Simulation summary

La₂YCl₃ in C2/m was studied in rVV10, where its mean interatomic distance between yttrium and its 3 nearest neighbouring atoms equals 2.737 Å and its mean interatomic distance between lanthanum and its 3 nearest neighbouring atoms equals 2.958 Å.